DFT results

Q: What does HSE06 give for a Sc_C center in 4H-silicon carbide (substitution at the 2b Wyckoff site, 4-fold coordinated by silicon, mean distance 1.88 Å, chemical potentials set to those of the pure elements) (remark: a lower state may be missing; a hybrid suits this metal reservoir poorly; not checked against measurements)?
A: The formation energy for EF in the middle of the band gap is 7.35 eV, the favored charge state for the Fermi level at the gap center is 1 e, the formation energy E_f of the defect with charge +3 for a Fermi level at the top of the valence band is 4.32 eV, the formation energy E_f of the defect with charge +2 for a Fermi level at the top of the valence band is 4.83 eV, the formation energy E_f of the defect with charge +1 for a Fermi level at the top of the valence band is 5.78 eV and the formation energy E_f of the defect with charge 0 for a Fermi level at the top of the valence band is 8.53 eV.

Q: What does rev-vdW-DF2 with HSE06 band edges give for a Sr_Ti center in rutile titanium dioxide (P4_2/mnm, tetragonal) (chemical potentials referenced to the elemental phases) (remark: not converged with the cell's size; not checked against measurements)?
A: The formation energy for EF in the middle of the band gap is 4.44 eV and the favored charge state for the Fermi level at the gap center is -2 e.

Task: estimate the r²SCAN with HSE06 band edges result for a B_Al center in Al7N8Sc (Cm, monoclinic) (at the 4b lattice site of an ordered alloy, with 4 nitrogen neighbours averaging 1.89 Å from the site, atoms exchanged with the pure elemental phases) (remark: not checked against measurements).
Answer: formation energy for EF in the middle of the band gap 2.63 eV and favored charge state for the Fermi level at the gap center 0.00 e

Task: estimate the HSE06 result for a Pb_In center in Al7InN8 (Cm, monoclinic) (ordered structure, atoms exchanged with the bulk elements) (remark: not checked against measurements).
Answer: formation energy for EF in the middle of the band gap 2.41 eV, favored charge state for the Fermi level at the gap center 1 e, formation energy E_f of the defect with charge +1 for a Fermi level at the top of the valence band 0.13 eV, formation energy E_f of the defect with charge 0 for a Fermi level at the top of the valence band 3.64 eV and formation energy E_f of the defect with charge -1 for a Fermi level at the top of the valence band 7.32 eV

Task: estimate the HSE06 result for interstitial Co in FeSi-type RuSi (P213) (with the pure elements as reservoirs) (remark: an unsure finite-size correction; a lower state may be missing; a hybrid suits this metal reservoir poorly; not checked against measurements).
Answer: formation energy for EF in the middle of the band gap 3.20 eV, favored charge state for the Fermi level at the gap center 1 e, formation energy E_f of the defect with charge +1 for a Fermi level at the top of the valence band 2.82 eV, formation energy E_f of the defect with charge 0 for a Fermi level at the top of the valence band 3.21 eV and formation energy E_f of the defect with charge -2 for a Fermi level at the top of the valence band 4.32 eV

Q: What does r²SCAN with HSE06 band edges give for a Co_i center in cubic boron nitride (chemical potentials referenced to the elemental phases) (remark: a lower state may be missing; not checked against measurements)?
A: The formation energy for EF in the middle of the band gap is 12.50 eV and the favored charge state for the Fermi level at the gap center is 1 e.

Q: What does HSE06 give for a Hf_In center in zinc blende indium antimonide (F-43m, cubic) (chemical potentials referenced to the elemental phases) (remark: an unsure finite-size correction; a hybrid suits this metal reservoir poorly; not checked against measurements)?
A: The formation energy for EF in the middle of the band gap is 0.73 eV, the favored charge state for the Fermi level at the gap center is 1 e and the formation energy E_f of the defect with charge +1 for a Fermi level at the top of the valence band is 0.55 eV.

Task: estimate the r²SCAN+rVV10 with HSE06 band edges result for an Ag_Sn center in alpha-tin monoxide (chemical potentials referenced to the elemental phases) (remark: an unsure finite-size correction; not converged with the cell's size; not checked against measurements).
Answer: formation energy for EF in the middle of the band gap 1.55 eV and favored charge state for the Fermi level at the gap center -1 e

Task: estimate the r²SCAN with HSE06 band edges result for interstitial Cr in ZnInGaO4 (R3m) (with the pure elements as reservoirs) (remark: a lower state may be missing; an unsure finite-size correction; not checked against measurements).
Answer: formation energy for EF in the middle of the band gap -1.46 eV and favored charge state for the Fermi level at the gap center 3 e

Task: estimate the rev-vdW-DF2 with HSE06 band edges result for a Ti_i center in tetragonal hafnium oxide (chemical potentials referenced to the elemental phases) (remark: a lower state may be missing; not checked against measurements).
Answer: formation energy for EF in the middle of the band gap 0.20 eV and favored charge state for the Fermi level at the gap center 4 e

Q: What does HSE06 give for a K_Mo center in molybdenite (molybdenum disulfide) (P6_3/mmc, hexagonal) (chemical potentials referenced to the elemental phases) (remark: not converged with the cell's size; a lower state may be missing; a hybrid suits this metal reservoir poorly; not checked against measurements)?
A: The formation energy for EF in the middle of the band gap is 7.61 eV, the favored charge state for the Fermi level at the gap center is -2 e and the formation energy E_f of the defect with charge -2 for a Fermi level at the top of the valence band is 9.06 eV.

Task: estimate the rev-vdW-DF2 with HSE06 band edges result for a N_i center in beta-gallium oxide (chemical potentials referenced to the elemental phases) (remark: a lower state may be missing; not checked against measurements).
Answer: formation energy for EF in the middle of the band gap 4.54 eV and favored charge state for the Fermi level at the gap center 1 e